| Formula | Symmetry | Method | Result |
|---|---|---|---|
| V₂W₃ | R-3m | MACE-MPA-0 (machine-learned potential) | C44 121.4 GPa; ν (Hill average) 0.354; polycrystalline longitudinal sound velocity 5.505 km s⁻¹; vt (polycrystal) 2.617 km s⁻¹; Debye temperature from elastic constants 354.4 K |
| CdGa2GeO6 | P-3m1 | rVV10 | C44 30.08 GPa; ν (Hill average) 0.309 |
| YNiSiN | P4/nmm | SevenNet-l3i5 (machine-learned potential) | C44 43.15 GPa; ν (Hill average) 0.377; polycrystalline longitudinal sound velocity 6.009 km s⁻¹; vt (polycrystal) 2.667 km s⁻¹; Debye temperature from elastic constants 370.3 K |
| BaSnN₂ | I-42d | PET-OMAD-S (machine-learned potential) | C44 36.99 GPa; ν (Hill average) 0.342; polycrystalline longitudinal sound velocity 4.350 km s⁻¹; vt (polycrystal) 2.131 km s⁻¹; Debye temperature from elastic constants 270.4 K |
| CdZn₃S₃Te | P3m1 | PET-MAD-S 1.6 (machine-learned potential) | C44 21.22 GPa; ν (Hill average) 0.322; polycrystalline longitudinal sound velocity 4.452 km s⁻¹; vt (polycrystal) 2.279 km s⁻¹; Debye temperature from elastic constants 266.6 K |
| ordered Hf₀.₅Zr₀.₅Li | P4mm | MACE-MPA-0 (machine-learned potential) | C44 22.24 GPa; ν (Hill average) 0.250; polycrystalline longitudinal sound velocity 3.296 km s⁻¹; vt (polycrystal) 1.903 km s⁻¹; Debye temperature from elastic constants 226.8 K |
| Ta₂GeC | P6₃/mmc | MACE-MPA-0 (machine-learned potential) | C44 137.0 GPa; ν (Hill average) 0.300; polycrystalline longitudinal sound velocity 5.305 km s⁻¹; vt (polycrystal) 2.836 km s⁻¹; Debye temperature from elastic constants 390.3 K |
| TiVCo₂P₂ | P-4m2 | PET-OMat-S (machine-learned potential) | C44 104.7 GPa; ν (Hill average) 0.263; polycrystalline longitudinal sound velocity 7.078 km s⁻¹; vt (polycrystal) 4.014 km s⁻¹; Debye temperature from elastic constants 563.1 K |
| Hf₂ScN | P6₃/mmc | PET-OMat-S (machine-learned potential) | C44 43.63 GPa; ν (Hill average) 0.266; polycrystalline longitudinal sound velocity 4.486 km s⁻¹; vt (polycrystal) 2.534 km s⁻¹; Debye temperature from elastic constants 321.4 K |
| YPdSn | P-62m | SevenNet-l3i5 (machine-learned potential) | C44 25.90 GPa; ν (Hill average) 0.394; polycrystalline longitudinal sound velocity 3.875 km s⁻¹; vt (polycrystal) 1.618 km s⁻¹; Debye temperature from elastic constants 194.1 K |
| In6As5Sb | P3m1 | PET-MAD-S 1.6 (machine-learned potential) | C44 21.14 GPa; ν (Hill average) 0.298; empirically predicted hardness HV 3.801 GPa; polycrystalline longitudinal sound velocity 3.964 km s⁻¹; vt (polycrystal) 2.125 km s⁻¹; Debye temperature from elastic constants 228.9 K |
| Mo₂ZnC | P-6m2 | PET-OMAD-S (machine-learned potential) | C44 104.2 GPa; ν (Hill average) 0.292; polycrystalline longitudinal sound velocity 6.137 km s⁻¹; vt (polycrystal) 3.327 km s⁻¹; Debye temperature from elastic constants 473.8 K |
| BeZn₃SSe₃ | P3m1 | PET-MAD-S 1.6 (machine-learned potential) | C44 29.05 GPa; ν (Hill average) 0.282; polycrystalline longitudinal sound velocity 4.849 km s⁻¹; vt (polycrystal) 2.671 km s⁻¹; Debye temperature from elastic constants 323.3 K |
| Lu₂Ir₃Ga | R-3m | PET-OMat-S (machine-learned potential) | C44 46.64 GPa; ν (Hill average) 0.316; polycrystalline longitudinal sound velocity 4.129 km s⁻¹; vt (polycrystal) 2.140 km s⁻¹; Debye temperature from elastic constants 274.2 K |
| BaLaPd2As2 | P-3m1 | PET-OMat-S (machine-learned potential) | C44 23.45 GPa; ν (Hill average) 0.340; polycrystalline longitudinal sound velocity 3.805 km s⁻¹; vt (polycrystal) 1.872 km s⁻¹; Debye temperature from elastic constants 214.6 K |
| HfTi₃C₂N₂ | P4/mmm | SevenNet-0 (machine-learned potential) | C44 115.8 GPa; ν (Hill average) 0.257; polycrystalline longitudinal sound velocity 7.720 km s⁻¹; vt (polycrystal) 4.414 km s⁻¹; Debye temperature from elastic constants 665.6 K |
| CsGaCdBr₆ | P312 | MACE-MPA-0 (machine-learned potential) | C44 2.62 GPa; ν (Hill average) 0.333; polycrystalline longitudinal sound velocity 2.033 km s⁻¹; vt (polycrystal) 1.017 km s⁻¹; Debye temperature from elastic constants 99.44 K |
| Rb2TeBr4I2 | I4/m | PET-OMat-S (machine-learned potential) | C44 3.71 GPa; ν (Hill average) 0.279; polycrystalline longitudinal sound velocity 1.706 km s⁻¹; vt (polycrystal) 0.945 km s⁻¹; Debye temperature from elastic constants 90.13 K |
| Sr₂Cu₃Ge | R-3m | SevenNet-l3i5 (machine-learned potential) | C44 16.23 GPa; ν (Hill average) 0.325; polycrystalline longitudinal sound velocity 3.537 km s⁻¹; vt (polycrystal) 1.802 km s⁻¹; Debye temperature from elastic constants 221.2 K |
| KNaHfF₆ | P312 | SevenNet-0 (machine-learned potential) | C44 10.83 GPa; ν (Hill average) 0.306; polycrystalline longitudinal sound velocity 3.063 km s⁻¹; vt (polycrystal) 1.619 km s⁻¹; Debye temperature from elastic constants 205.0 K |
| Hf₂WAg | P4/mmm | PET-MAD-S 1.6 (machine-learned potential) | C44 73.44 GPa; ν (Hill average) 0.313; polycrystalline longitudinal sound velocity 3.776 km s⁻¹; vt (polycrystal) 1.970 km s⁻¹; Debye temperature from elastic constants 245.8 K |
| SrIr₃B₂ | P6/mmm | MACE-MPA-0 (machine-learned potential) | C44 108.0 GPa; ν (Hill average) 0.269; polycrystalline longitudinal sound velocity 5.305 km s⁻¹; vt (polycrystal) 2.983 km s⁻¹; Debye temperature from elastic constants 411.3 K |
| La₃AuN₃ | P4/mmm | PET-OMat-S (machine-learned potential) | C44 49.30 GPa; ν (Hill average) 0.283; polycrystalline longitudinal sound velocity 4.750 km s⁻¹; vt (polycrystal) 2.614 km s⁻¹; Debye temperature from elastic constants 327.5 K |
| Na₂CdSnCl₆ | R3 | PET-MAD-S 1.6 (machine-learned potential) | C44 12.37 GPa; ν (Hill average) 0.345; polycrystalline longitudinal sound velocity 3.658 km s⁻¹; vt (polycrystal) 1.779 km s⁻¹; Debye temperature from elastic constants 200.3 K |
| TaNbCN | P-6m2 | SevenNet-0 (machine-learned potential) | C44 88.45 GPa; ν (Hill average) 0.311; polycrystalline longitudinal sound velocity 6.357 km s⁻¹; vt (polycrystal) 3.328 km s⁻¹; Debye temperature from elastic constants 492.1 K |
| Ru₂AgNi | P4mm | MACE-MPA-0 (machine-learned potential) | C44 76.92 GPa; ν (Hill average) 0.288; polycrystalline longitudinal sound velocity 4.921 km s⁻¹; vt (polycrystal) 2.684 km s⁻¹; Debye temperature from elastic constants 368.5 K |
| Ca₂MgNBi | P4/mmm | optPBE-vdW | C44 60.50 GPa; ν (Hill average) 0.184; polycrystalline longitudinal sound velocity 4.966 km s⁻¹; vt (polycrystal) 3.090 km s⁻¹; Debye temperature from elastic constants 364.0 K |
| MgHgGe₂As₄ | I-4 | PET-OMat-S (machine-learned potential) | C44 32.38 GPa; highest zone-center phonon frequency of the computed cell 279.6 cm⁻¹; ν (Hill average) 0.287; polycrystalline longitudinal sound velocity 3.956 km s⁻¹; vt (polycrystal) 2.161 km s⁻¹; Debye temperature from elastic constants 242.1 K |
| ZrNbMoPd | F-43m | PBEsol | C44 73.95 GPa; directionally averaged bare plasma frequency 4.403 eV; bulk resistivity × MFP, directional mean 10.34 10⁻¹⁶ Ω m²; ν (Hill average) 0.345; polycrystalline longitudinal sound velocity 5.433 km s⁻¹; vt (polycrystal) 2.642 km s⁻¹ |
| LaYGaIn | F-43m | PBEsol | C44 48.87 GPa; directionally averaged bare plasma frequency 3.716 eV; bulk resistivity × MFP, directional mean 21.96 10⁻¹⁶ Ω m²; ν (Hill average) 0.292; polycrystalline longitudinal sound velocity 3.903 km s⁻¹; vt (polycrystal) 2.116 km s⁻¹ |
| Au2Al | Fm-3m | r²SCAN | C44 22.64 GPa; ν (Hill average) 0.424; polycrystalline longitudinal sound velocity 3.377 km s⁻¹; vt (polycrystal) 1.223 km s⁻¹; Debye temperature from elastic constants 156.8 K |
| In₂SnTe | I-42d | PET-OMAD-S (machine-learned potential) | C44 18.72 GPa; ν (Hill average) 0.327; polycrystalline longitudinal sound velocity 3.085 km s⁻¹; vt (polycrystal) 1.565 km s⁻¹; Debye temperature from elastic constants 158.7 K |